Computed values

## Rh1 Sn1 Sr4 (C2/c)
DFT-r2SCAN results
nearest neighbours (Sr–Rh): 3.11 Å
nearest neighbours (Sr–Sn): 3.42 Å

## ordered Y₂PSe₀.₅S₀.₅ (P2/m)
DFT-r2SCAN results
elastic constant (C11): 166 GPa
elastic constant (C12): 44.4 GPa
elastic constant (C13): 58.6 GPa
elastic constant (C22): 167 GPa
elastic constant (C23): 59.1 GPa
elastic constant (C33): 142 GPa

## Ge1 Sb3 Se2 Y6 (C2/m)
r2SCAN+rVV10 results
states at Fermi level with spin-orbit coupling: 0.19 per eV per atom

## aluminate sodalite Ca₄Al₆O₁₂Te
DFT-HSE06 results
calculated band gap: 4.19 eV

## Ca1 O4 Si1 Zn1 (Cmcm)
DFT-r2SCAN results
quadrupole coupling size (Zn): 22.6 MHz
highest NQR line (Zn): 6.17 MHz
field gradient Vzz (Si): 1.07 ×10²¹ V/m²
field gradient's asymmetry (Si): 0.91

## Y5CuPb3 (P63/mcm)
DFT-r2SCAN results
interband ε2 (3 eV): 10
interband ε2 (5 eV): 9.8

## Al8 Ga3 Sr3 (Immm)
DFT-r2SCAN results
electrons per atom (filled shells, Ga 4s): 1.3
band centre from the Fermi level (filled shells, Ga 4s): -5.77 eV
electrons per atom (filled shells, Ga 4p): 2.2
band centre from the Fermi level (filled shells, Ga 4p): -2.99 eV
electrons per atom (filled shells, Al 3p): 2.3
band centre from the Fermi level (filled shells, Al 3p): -2.96 eV

## Ag2 Rh1 Zr1 (I4/mmm)
DFT-r2SCAN results
interband ε2 (3 eV): 30
interband ε2 (5 eV): 6.3

## Na2Pb2USe6 (C2/m)
r2SCAN+rVV10 results
electrons per atom (filled shells, Se 4p): 4.5
band centre from the valence band top (filled shells, Se 4p): -1.78 eV

## I4 O20 Rb2 U3 (P-1)
DFT-r2SCAN results
distance to the next valence band: 0.34 eV

## Cl6 Cs2 Ga1 Tl1 (Fm-3m)
r2SCAN+rVV10 results
band centre from the valence band top (filled shells, Ga 4s): -7.95 eV
electrons per atom (filled shells, Ga 4p): 1.6
electrons per atom (filled shells, Cl 3p): 5.5
band centre from the valence band top (filled shells, Cl 3p): -2.12 eV

## Co2Rh3Pt3 (Pmmm)
DFT-r2SCAN results
plasma frequency: 6.12 eV
rms Fermi velocity: 4.76 ×10⁵ m/s
resistivity times mean free path: 6.97 ×10⁻¹⁶ Ω m²
lowest plasma frequency: 5.91 eV
highest plasma frequency: 6.47 eV
resistivity times mean free path along best axis: 6.45 ×10⁻¹⁶ Ω m²

## Ca2 F1 O12 P3 Sr3 (P1)
DFT-r2SCAN results
nearest neighbours (P–O): 1.54 Å
nearest neighbours (Ca–F): 2.31 Å
nearest neighbours (Ca–O): 2.35 Å
nearest neighbours (Sr–F): 2.38 Å
nearest neighbours (Sr–O): 2.46 Å

## ordered ZrBr₁.₅Cl₁.₅ (P-62m)
r2SCAN+rVV10 results
mean Bader basin volume (Zr): 13.4 Å³
mean Bader basin volume (Br): 35.8 Å³
mean Bader basin volume (Cl): 31.7 Å³

## Be1 Cs1 H3 (C2/m)
DFT-r2SCAN results
bulk over shear modulus: 2.07
longitudinal sound speed: 2.77 km/s
transverse sound speed: 1.50 km/s
mean sound speed: 1.68 km/s
Debye temperature: 195 K
minimum lattice thermal conductivity: 0.49 W/(m K)

## Ca1 Pt2 Zr1 (P4/mmm)
DFT-r2SCAN results
remark: metallic, and in good metals electrons carry most of the heat
electronic thermal conductivity by Wiedemann Franz at 300 K: 39 W/(m K)
bulk over shear modulus: 2.52
longitudinal sound speed: 3.82 km/s
transverse sound speed: 1.94 km/s
mean sound speed: 2.18 km/s
Debye temperature: 238 K
minimum lattice thermal conductivity: 0.58 W/(m K)